Calculated properties

According to r2SCAN meta-GGA, orthorhombic WMnB2 [Amm2, No. 38] has a formation energy of -0.44 eV per atom.